Task: estimate the r2SCAN+rVV10 result for Mg2Al2Se5 (magnesium aluminum selenide) (P-3m1).
Answer: largest principal value of the lattice thermal conductivity tensor at room temperature from r²SCAN with van der Waals interactions 8.3 W/(m·K)

Task: estimate the r2SCAN+D4 result for molybdenum dibromide dioxide (Cc).
Answer: largest principal value of the lattice thermal conductivity tensor at room temperature from r²SCAN with van der Waals interactions 3.3 W/(m·K)

Task: estimate the r2SCAN result for actinium oxybromide (P4/nmm).
Answer: largest principal value of the lattice thermal conductivity tensor at room temperature from r²SCAN with van der Waals interactions 6.66 W/(m·K)

Task: estimate the r2SCAN+rVV10 result for AlGeSe3 (P-31m).
Answer: largest principal value of the lattice thermal conductivity tensor at room temperature from r²SCAN with van der Waals interactions 8.8 W/(m·K)

Task: estimate the r2SCAN+rVV10 result for Ga2Ca2SeS4 (P-3m1).
Answer: largest principal value of the lattice thermal conductivity tensor at room temperature from r²SCAN with van der Waals interactions 10.6 W/(m·K)

Q: What does r2SCAN+rVV10 give for stibioclaudetite (SbAsO3) (P21/c)?
A: The largest principal value of the lattice thermal conductivity tensor at room temperature from r²SCAN with van der Waals interactions is 3.6 W/(m·K).

Task: estimate the r2SCAN+D4 result for SiTeS (P2_1/c).
Answer: largest principal value of the lattice thermal conductivity tensor at room temperature from r²SCAN with van der Waals interactions 5.2 W/(m·K)

Q: What does r2SCAN+rVV10 give for indium monosulfide (P6_3/mmc)?
A: The largest principal value of the lattice thermal conductivity tensor at room temperature from r²SCAN with van der Waals interactions is 15.3 W/(m·K).